Computed values

NiP2 (nickel diphosphide) in Pa-3, #205, with the lattice vectors of PtP2
functional: PET-MAD-S 1.6 (machine-learned potential)
compression modulus: 57 GPa

GaY2N3 in Amm2, #38
functional: DFT-r2SCAN
effective mass of electrons: 0.21 m0

Na2InBiBr6 in R3, #146
functional: DFT-HSE06
theoretical E_gap: 2.64 eV

NbMoSe4 in R3m, #160, at p = 2 GPa
functional: rev-vdW-DF2
density of electronic states g(E) within roughly 0.4 eV on either side of the Fermi level: 0.394 states/eV per atom

Al4TeSe5 in C2, #5
functional: GW (G0W0 from HSE06)
E_onset (α = 10 μm⁻¹): 3.455 eV
reflectivity at 589 nm: 28.21 %
refractive index at 589 nm: 3.266
optical extinction coefficient at a wavelength of 589 nm: 0.003
refractive index at 193 nm: 2.925
optical extinction coefficient at a wavelength of 193 nm: 2.724

Fe5RhCu2 in I4/mmm, #139
functional: DFT-r2SCAN
remark: doubtful: it includes the strain energy of another functional's geometry
enthalpy of formation: 0.06 eV per atom

YbPd2Pt in P4/mmm, #123, (001) biaxial strain, ε = -0.8%
functional: r2SCAN+D3(BJ)-ATM
mean atomic volume: 16.6 Å³ per atom

Au8AgSn2 in C2/m, #12, uniaxial strain ε = -0.5% along [100]
functional: DFT-r2SCAN
density of electronic states g(E) within roughly 0.4 eV on either side of the Fermi level: 0.277 states/eV per atom

LiRuNiGa in F-43m
functional: PET-OMat-S (machine-learned potential)
mean atomic volume: 12.4 Å³ per atom

TaMn4Au in F-43m
functional: DFT-r2SCAN
remark: doubtful
compression modulus: 122 GPa

Be2Ge2P3Bi in C2, #5
functional: DFT-r2SCAN
average distance from the Bi site to its 4 nearest neighbors: 2.556 angstrom

Fe2PtPdNi4 in Pmm2, #25
functional: MACE-MPA-0 (machine-learned potential)
enthalpy of formation: -0.10 eV per atom